Computed values

Sr2NiIrO6 (P1) / r2SCAN+U / electron effective mass m* 2.40 mₑ
double perovskite NiO6Sr2Te (C2/m) / r2SCAN+U / electron effective mass m* 0.41 mₑ
AsCoKO4 (R-3) / r2SCAN+U / electron effective mass m* 0.47 mₑ
F3V (I4_1/a) / r2SCAN+U / electron effective mass m* 6.00 mₑ
C12H18IN (P2_1) / r2SCAN+rVV10 / electron effective mass m* 6.70 mₑ
Ca2NiO6Rh (P2_1/c) / r2SCAN+U / electron effective mass m* 4.20 mₑ
O8P2SrZr (P-3m1) / DFT (r2SCAN) / electron effective mass m* 0.92 mₑ
Pr2Se5U (Pnma) / r2SCAN+rVV10 / electron effective mass m* 1.40 mₑ
Ac2NBr3 (Ibam) / r2SCAN+rVV10 / electron effective mass m* 0.75 mₑ
N12Pa6U (R-3) / DFT (r2SCAN) / electron effective mass m* 11.00 mₑ
O26S4Te4Y4 (P-1) / DFT (r2SCAN) / electron effective mass m* 1.30 mₑ
CsCaInS3 (Cmcm) / r2SCAN+rVV10 / electron effective mass m* 0.39 mₑ